Computed values

Pb2Ge5SeTe6 (R3m) | DFT-r2SCAN (remark: doubtful: it includes the strain energy of another functional's geometry) | ΔE_f -0.15 eV per atom